Calculated properties

At the DFT (r2SCAN) level, Ge replacing Si in MnNb2Si2 (P4/mbm) (1 out of 12) (remark: not the ground state) shows a substitutional energy of 0.63 eV.